DFT results

Crystal	Space group	System	Functional	Remark	Substitution energy [eV]
Sr2Rh2Ga3	C2/m	substitutional Ni impurity at the Rh site, 1 in 8	r2SCAN+rVV10	-	0.8
NbPtSi	Pnma	substitutional Hf impurity at the Nb site, 1 in 8	WC	doubtful: it includes the strain energy of another functional's geometry	-1.0
ordered Cd0.25Hg0.75Te	R3m	substitutional Li impurity at the Hg site (site 2 of 3), 1 in 12	r2SCAN+D3(BJ)	-	-1.0
RuPt12Pd3	P4/mmm	Au substituting for Pt (site 4 of 5), 1 in 24	OFR2	doubtful: it includes the strain energy of another functional's geometry	0.5
Ti2MoC2Si	P63mc	Al substituting for Ti (3-fold site), 1 in 16	PBEsol	-	2.3
cubic scandium(III) fluoride	-	substitutional Br impurity at the F site, 1 in 24	LDA	doubtful: it includes the strain energy of another functional's geometry	3.5
Ag2CdGeS4	Pna21	substitutional Sn impurity at the Ge site, 1 in 4	SG4	doubtful: it includes the strain energy of another functional's geometry	0.0
Sr6RhPt	P-31c	substitutional Al impurity at the Pt site, 1 in 4	r2SCAN+SOC	-	2.3
Ba3Ag2	R-3	substitutional Au impurity at the Ag site, 1 in 12	vdW-DF2	doubtful: it includes the strain energy of another functional's geometry	-1.1
Mg4PdAg2	R-3m	Cd substituting for Ag, 1 in 8	r2SCAN	-	0.1
CuSbSnS4	Imma	Pb substituting for Sn, 1 in 4	r2SCAN-L	doubtful: it includes the strain energy of another functional's geometry	0.4
D022 TiAl3	I4/mmm	V substituting for Al (site 2 of 2), 1 in 27	r2SCAN+SOC	doubtful: it includes the strain energy of another functional's geometry	1.2
B3 zinc monoxide	-	substitutional Co impurity at the Zn site, 1 in 16	HSE06	doubtful: it includes the strain energy of another functional's geometry	-0.1
zinc monoselenide	P42/mnm	substitutional Sb impurity at the Se site, 1 in 16	HSE06	doubtful: it includes the strain energy of another functional's geometry	3.0
Pt5Al3	Pbam	Pd substituting for Pt (next to 5 Al and 7 Pt), 1 in 20	optB88-vdW	doubtful: it includes the strain energy of another functional's geometry	0.1
TlSe-type InGaTe2	I4/mcm	Sb substituting for In, 1 in 8	MACE-MPA-0 (machine-learned potential)	doubtful: the cell's symmetry or starting geometry may have kept it from a lower structure	1.2
InSnBr3	R3c	substitutional Mn impurity at the In site, 1 in 6	r2SCAN	doubtful: it includes the strain energy of another functional's geometry	0.9
FrKAu4P2	I-4m2	substitutional Cu impurity at the Au site, 1 in 16	PBEsol	-	0.3
Hf2SSe3	P2/m	As substituting for S, 1 in 4	PET-OMat-S+D3(BJ) (machine-learned potential)	-	2.6
B20 RuGe	P213	substitutional In impurity at the Ru site, 1 in 16	r2SCAN	-	2.0
Zr5Te4	I4/m	substitutional Cd impurity at the Zr site (12-fold site), 1 in 15	MACE-MPA-0 (machine-learned potential)	-	1.5
Hf3Zn3N	Fd-3m	substitutional Ga impurity at the Zn site (12-fold site), 1 in 12	r2SCAN	-	-0.3
Ca4Au5Si3	Cm	substitutional Sn impurity at the Si site (site 3 of 3), 1 in 9	HSE06	-	-0.1
PuGa6	P4/nbm	substitutional Cd impurity at the Ga site (5-fold site), 1 in 24	PET-OMat-S (machine-learned potential)	not the ground state	0.7
Ba2Au3Zn4Sn	C222	substitutional Cd impurity at the Zn site (site 2 of 3), 1 in 12	r2SCAN+rVV10	-	0.1
NbVMo6	P4/mmm	Ti substituting for Mo (site 2 of 3), 1 in 24	r2SCAN	-	-0.2
Nb2MnSi2	P4/mbm	substitutional Sb impurity at the Si site, 1 in 12	r2SCAN	not the ground state	2.4
Au2CuIn2Sn	P-4m2	Pd substituting for Cu, 1 in 4	r2SCAN	-	-0.6
ordered In0.75Ga0.25Se0.75S0.25	-	substitutional Pb impurity at the Ga site in a sheet, 1 in 4	LDA	doubtful: it includes the strain energy of another functional's geometry	1.3
C54 TiSi2	Fddd	Mg substituting for Si, 1 in 24	r2SCAN+SOC	doubtful: it includes the strain energy of another functional's geometry	1.6
AuGa5Te8	C2	Sb substituting for Te (site 2 of 4), 1 in 16	HSE06	-	1.2
La5B2N4O2	P-1	substitutional F impurity at the O site, 1 in 4	r2SCAN	-	0.6